Calculated properties

Mn2LaCaO6 [P21/m, No. 11]; r2SCAN+U; O 2p orbital occupancy per atom 5.0; normalized first moment of the occupied O 2p projected density of states about EF -3.62 eV
C14H20O8 [C2, No. 5]; r2SCAN+rVV10; C 2p orbital occupancy per atom 2.6; centroid of the occupied C 2p PDOS (E_VBM = 0) -5.04 eV; H 1s orbital occupancy per atom 0.7; centroid of the occupied H 1s PDOS (E_VBM = 0) -4.87 eV; O 2p orbital occupancy per atom 4.4; centroid of the occupied O 2p PDOS (E_VBM = 0) -3.43 eV
Mg5BaSi2 [Immm, No. 71]; r2SCAN; Ba 5p orbital occupancy per atom 6.0; normalized first moment of the occupied Ba 5p projected density of states about EF -14.10 eV; Si 3p orbital occupancy per atom 4.4; normalized first moment of the occupied Si 3p projected density of states about EF -2.60 eV
C10H12ClNO2 [P-1, No. 2]; r2SCAN+rVV10; N 2p orbital occupancy per atom 3.7; centroid of the occupied N 2p PDOS (E_VBM = 0) -5.64 eV; Cl 3p orbital occupancy per atom 5.1; centroid of the occupied Cl 3p PDOS (E_VBM = 0) -3.79 eV
PaMg3Li2Se6 [C2/m, No. 12]; r2SCAN; Pa 6d orbital occupancy per atom 2.5; Pa 5f orbital occupancy per atom 1.9; centroid of the occupied Pa 5f PDOS (E_VBM = 0) -1.10 eV; Se 4p orbital occupancy per atom 5.1; centroid of the occupied Se 4p PDOS (E_VBM = 0) -3.28 eV
Al3EuSrO7 [Cmm2, No. 35]; r2SCAN; O 2p orbital occupancy per atom 5.2; centroid of the occupied O 2p PDOS (E_VBM = 0) -1.98 eV
SnV6O12 [R-3]; r2SCAN+U; O 2p orbital occupancy per atom 5.0; normalized first moment of the occupied O 2p projected density of states about EF -4.58 eV
Ni3Co4 [P63/m, No. 176]; r2SCAN; Co 3d orbital occupancy per atom 7.8; normalized first moment of the occupied Co 3d projected density of states about EF -2.87 eV; Ni 3d orbital occupancy per atom 8.8; normalized first moment of the occupied Ni 3d projected density of states about EF -2.52 eV
GdSiBO5 [P31, No. 144]; r2SCAN; B 2p orbital occupancy per atom 1.0; centroid of the occupied B 2p PDOS (E_VBM = 0) -6.03 eV; O 2p orbital occupancy per atom 5.0; centroid of the occupied O 2p PDOS (E_VBM = 0) -3.04 eV
Ga2Nb3TaB2 [P3m1, No. 156]; r2SCAN; Ta 5d orbital occupancy per atom 3.9; normalized first moment of the occupied Ta 5d projected density of states about EF -2.73 eV; Nb 4d orbital occupancy per atom 4.1; normalized first moment of the occupied Nb 4d projected density of states about EF -2.53 eV; Ga 4s orbital occupancy per atom 1.2; normalized first moment of the occupied Ga 4s projected density of states about EF -6.07 eV
LaAsP4 [P21/m, No. 11]; r2SCAN; As 4p orbital occupancy per atom 3.5; centroid of the occupied As 4p PDOS (E_VBM = 0) -2.86 eV; P 3p orbital occupancy per atom 3.5; centroid of the occupied P 3p PDOS (E_VBM = 0) -3.85 eV
C14H10Br3N5O4 [P-1, No. 2]; r2SCAN+rVV10; N 2p orbital occupancy per atom 3.5; centroid of the occupied N 2p PDOS (E_VBM = 0) -6.48 eV; Br 4p orbital occupancy per atom 5.0; centroid of the occupied Br 4p PDOS (E_VBM = 0) -2.94 eV
Rh2MgCa2 [P4/mbm, No. 127]; r2SCAN; Rh 4d orbital occupancy per atom 8.9; normalized first moment of the occupied Rh 4d projected density of states about EF -1.69 eV
AlGa2Nb5 [I4/mcm, No. 140]; r2SCAN; Al 3p orbital occupancy per atom 2.2; normalized first moment of the occupied Al 3p projected density of states about EF -2.21 eV
NbNiP8 [P-31c]; r2SCAN; Nb 4d orbital occupancy per atom 4.4; normalized first moment of the occupied Nb 4d projected density of states about EF -2.73 eV; Ni 3d orbital occupancy per atom 8.7; normalized first moment of the occupied Ni 3d projected density of states about EF -3.17 eV; P 3p orbital occupancy per atom 3.4; normalized first moment of the occupied P 3p projected density of states about EF -4.78 eV
Mg2NbN3 [Cmc21]; r2SCAN; Nb 4d orbital occupancy per atom 3.0; centroid of the occupied Nb 4d PDOS (E_VBM = 0) -2.78 eV; N 2p orbital occupancy per atom 4.5; centroid of the occupied N 2p PDOS (E_VBM = 0) -1.71 eV
PtRh6Ni [C2/m, No. 12]; r2SCAN; Ni 3d orbital occupancy per atom 8.7; normalized first moment of the occupied Ni 3d projected density of states about EF -2.18 eV; Rh 4d orbital occupancy per atom 8.2; normalized first moment of the occupied Rh 4d projected density of states about EF -3.04 eV; Pt 5d orbital occupancy per atom 8.8; normalized first moment of the occupied Pt 5d projected density of states about EF -4.03 eV
C12H15ClN2OS [P-1]; r2SCAN+rVV10; N 2p orbital occupancy per atom 3.7; centroid of the occupied N 2p PDOS (E_VBM = 0) -4.20 eV; S 3p orbital occupancy per atom 4.0; centroid of the occupied S 3p PDOS (E_VBM = 0) -2.39 eV; Cl 3p orbital occupancy per atom 5.1; centroid of the occupied Cl 3p PDOS (E_VBM = 0) -3.26 eV
Sc4GeS2 [Cmcm, No. 63]; r2SCAN; S 3p orbital occupancy per atom 4.7; normalized first moment of the occupied S 3p projected density of states about EF -5.47 eV
NiCuO2 [P63/mmc, No. 194]; r2SCAN+U; Cu 3d orbital occupancy per atom 9.5; normalized first moment of the occupied Cu 3d projected density of states about EF -3.02 eV; Ni 3d orbital occupancy per atom 8.1; normalized first moment of the occupied Ni 3d projected density of states about EF -3.45 eV; O 2p orbital occupancy per atom 5.1; normalized first moment of the occupied O 2p projected density of states about EF -4.18 eV
Ho2Si2O7 [P-1]; r2SCAN; Ho 5d orbital occupancy per atom 1.1; centroid of the occupied Ho 5d PDOS (E_VBM = 0) -3.23 eV; Si 3p orbital occupancy per atom 0.9; centroid of the occupied Si 3p PDOS (E_VBM = 0) -4.35 eV; O 2p orbital occupancy per atom 5.1; centroid of the occupied O 2p PDOS (E_VBM = 0) -2.71 eV
CeLa2Cs3Te6 [C2/m, No. 12]; r2SCAN+rVV10; Ce 4f orbital occupancy per atom 1.2; centroid of the occupied Ce 4f PDOS (E_VBM = 0) -0.15 eV; Te 5s orbital occupancy per atom 1.7; centroid of the occupied Te 5s PDOS (E_VBM = 0) -10.47 eV; Te 5p orbital occupancy per atom 4.8; centroid of the occupied Te 5p PDOS (E_VBM = 0) -1.94 eV
La4RuAu3 [Pm]; r2SCAN; La 5d orbital occupancy per atom 2.2; normalized first moment of the occupied La 5d projected density of states about EF -2.18 eV; La 4f orbital occupancy per atom 0.2; normalized first moment of the occupied La 4f projected density of states about EF -2.08 eV; Ru 4d orbital occupancy per atom 7.4; normalized first moment of the occupied Ru 4d projected density of states about EF -1.89 eV
Nb2CeRb2O7 [Cmcm, No. 63]; r2SCAN+U; Nb 4d orbital occupancy per atom 2.7; normalized first moment of the occupied Nb 4d projected density of states about EF -6.44 eV; O 2p orbital occupancy per atom 4.9; normalized first moment of the occupied O 2p projected density of states about EF -5.70 eV
AlGa2IrGd3Ge2 [Amm2, No. 38]; r2SCAN; Gd 5d orbital occupancy per atom 2.2; normalized first moment of the occupied Gd 5d projected density of states about EF -2.87 eV; Gd 4f orbital occupancy per atom 7.0; normalized first moment of the occupied Gd 4f projected density of states about EF -5.37 eV; Ir 5d orbital occupancy per atom 8.0; normalized first moment of the occupied Ir 5d projected density of states about EF -3.12 eV
Ga2GeO5 [Pnnm, No. 58]; r2SCAN; Ge 4p orbital occupancy per atom 0.9; centroid of the occupied Ge 4p PDOS (E_VBM = 0) -4.11 eV; O 2p orbital occupancy per atom 5.0; centroid of the occupied O 2p PDOS (E_VBM = 0) -2.49 eV
GaRhNiLaP [P4/nmm, No. 129]; r2SCAN; P 3p orbital occupancy per atom 3.5; normalized first moment of the occupied P 3p projected density of states about EF -4.60 eV
C8H6IN3 [Pna21, No. 33]; r2SCAN+rVV10; C 2p orbital occupancy per atom 2.8; centroid of the occupied C 2p PDOS (E_VBM = 0) -4.82 eV; H 1s orbital occupancy per atom 0.7; centroid of the occupied H 1s PDOS (E_VBM = 0) -5.93 eV; N 2p orbital occupancy per atom 3.1; centroid of the occupied N 2p PDOS (E_VBM = 0) -4.91 eV
OsCrLi4O6 [C2, No. 5]; r2SCAN+U; Cr 3d orbital occupancy per atom 4.1; centroid of the occupied Cr 3d PDOS (E_VBM = 0) -2.48 eV; Os 5d orbital occupancy per atom 5.3; centroid of the occupied Os 5d PDOS (E_VBM = 0) -4.36 eV; O 2p orbital occupancy per atom 5.1; centroid of the occupied O 2p PDOS (E_VBM = 0) -3.70 eV
Ga9Rh2La3 [Immm, No. 71]; r2SCAN; La 5d orbital occupancy per atom 2.2; normalized first moment of the occupied La 5d projected density of states about EF -2.71 eV; La 4f orbital occupancy per atom 0.2; normalized first moment of the occupied La 4f projected density of states about EF -1.75 eV; Rh 4d orbital occupancy per atom 8.3; normalized first moment of the occupied Rh 4d projected density of states about EF -2.41 eV
C24H12B2N4S4 [P-1, No. 2]; r2SCAN+rVV10; C 2p orbital occupancy per atom 2.7; centroid of the occupied C 2p PDOS (E_VBM = 0) -5.10 eV; H 1s orbital occupancy per atom 0.7; centroid of the occupied H 1s PDOS (E_VBM = 0) -5.87 eV; B 2p orbital occupancy per atom 2.0; centroid of the occupied B 2p PDOS (E_VBM = 0) -3.28 eV
Ga5RhNi4 [P4/mmm, No. 123]; r2SCAN; Ga 4p orbital occupancy per atom 2.3; normalized first moment of the occupied Ga 4p projected density of states about EF -4.81 eV